TaWMo2 in Immm, (100) surface, 11.1 Å film
functional: r2SCAN meta-GGA
E_vac − EF: 4.11 eV

Co4PdAl5 in P4/mmm, (110) face, 6.0 Å thick
functional: HISS
total magnetic moment per atom: 0.58 Bohr magnetons per atom